Simulation summary

[r2SCAN+U] PuVF6 [P-1]: volume = 13.8 Å^3/atom
[HSE06] F6 Ge1 Li1 Na1 [No. 149]: computed bandgap = 8.89 eV
[r²SCAN] Co2 Rh1 Se6 [No. 12]: formation enthalpy = -0.38 eV/atom
[HSE06] Cs2 F6 K1 Mn1 [No. 139]: computed minimum direct band gap = 3.60 eV
[r²SCAN] Al3 Au8 Zn2 [No. 65]: closest Au–Al contact distance = 2.63 angstrom, closest Au–Zn contact distance = 2.65 angstrom
[HSE06] Ca2 O6 Ru1 Zn1 [No. 12]: computed bandgap = 0.68 eV
[r2SCAN+SOC] Ba1 Bi1 O3 [No. 146]: SOC-corrected r2SCAN band gap = 1.99 eV
[r²SCAN] Ir2 Ni1 Pt1 [No. 119]: 450 nm reflectance = 74 %, 550 nm reflectance = 75 %, 633 nm reflectance = 75 %, 650 nm reflectance = 75 %